Calculated properties

| compound | case | method | core-level Cu 2p3/2 binding energy (from the Fermi level, calibrated to one measured line) [eV] | core-level Cu 2p3/2 binding-energy shift (relative to the substrate's own line) [eV] |
|---|---|---|---|---|
| uncovered (111) face of copper | surface Cu atom (bonded to 9 Cu, and to O of the adsorbate; 0.1 Å above the adsorbate-free surface's top heavy atom) beside intact adsorbed EtOH, 1.14 nm⁻² coverage | RPBE ΔSCF on r2SCAN+rVV10 geometries | 932.43 | -0.38 |